At the r²SCAN on r²SCAN+rVV10 geometries level, an F atom (bonded to 3 La of the surface) of reacted HF (split into F (on La) and H (on O)) on bare hexagonal La2O3(0001) surface (0.83 nm⁻² coverage) (remark: other products may be lower; a little less sure, as it converged slowly) shows a Bader charge of F (with the core hole, counting its charge) of -0.04 e and an adsorbate's gain of Bader electrons with the core hole (which overstates the charge transfer) of 0.21.